[DFT-PBEsol] ordered CdSe₀.₆Te₀.₄ [#160], -1.5% axial strain in the [0001] direction: elastic strain energy = 1.174 meV atom⁻¹, σ (uniaxial, tension positive) = -0.817 GPa
[DFT-PBEsol] ScBi₂SbS₆ [#1]: E_f = -0.72 eV/atom